formula  system  theory  net spin on all the C atoms [electrons]  net spin on all the Sc atoms [electrons]  net spin on all the Si atoms [electrons]
4H-SiC  complex formed by scandium replacing silicon and a carbon-site vacancy, 4H phase, S = 1/2 center at the C h site and Si k site, net charge -2 e, local symmetry close to Cs  DFT-HSE06  0.24  0.22  0.54